First-principles data

When Al4SbAs3 (P-43m) is calculated with DFT (PBEsol), the lowest optical phonon at the zone centre (negative if imaginary) is 78.24 cm⁻¹.
When Pb3SnTi2O9 (P-3m1) is calculated with SevenNet-l3i5 (machine-learned potential), the lowest optical phonon at the zone centre (negative if imaginary) is -87.01 cm⁻¹.
When W7Co (Im-3m) is calculated with MACE-MPA-0 (machine-learned potential), the lowest optical phonon at the zone centre (negative if imaginary) is 93.71 cm⁻¹.
We ran DFT (PBE) on Li2GaAlGe2 (R3m) (+3.6% shear strain between [11-20] and [0001]) and found that its lowest optical phonon at the zone centre (negative if imaginary) is 62.37 cm⁻¹.
We ran PET-OMat-S (machine-learned potential) on MnFeCo3Pt3 (R-3m) and found that its lowest optical phonon at the zone centre (negative if imaginary) is 65.44 cm⁻¹.
When wurtzite gallium nitride (-2% equibiaxial strain in (0001)) is calculated with DFT (r2SCAN), the lowest optical phonon at the zone centre (negative if imaginary) is 139.8 cm⁻¹.
When Cs2LiGaH4F2 (C2/m) (-1% uniaxial deformation along [001]) is calculated with DFT (PBEsol), the lowest optical phonon at the zone centre (negative if imaginary) is 51.50 cm⁻¹, the mean electronic relative permittivity is 3.215 and the long-wavelength refractive index (mean over directions) is 1.793.
We ran PET-OMat-S (machine-learned potential) on Au2PdInSn4 (P2/m) and found that its lowest optical phonon at the zone centre (negative if imaginary) is 19.02 cm⁻¹.